Calculated properties

According to HSE06 ΔSCF on r2SCAN+rVV10 geometries, a C atom (in C5H5FeO3; bonded to H, O and 2 C; one of 2 alike) of the adsorbed product of the step O-Fe(C5H5)* + O3 → O-Fe(C5H5O3)* (earlier: FeCp2 binds at O-H and loses Cp as CpH) on (101)-oriented α-cristobalite SiO2 with a single-silanol surface concentration of 4.9 × 10¹⁴ cm⁻² (coverage 0.61 per nm²) (remark: not checked against measurements; the product may have lower forms; less sure, as electrons probably drifted into a level that the hole pulls down) has a core-level C 1s binding-energy shift (relative to C bonded to H, 2 C and Fe in gaseous FeCp2) of 2.05 eV.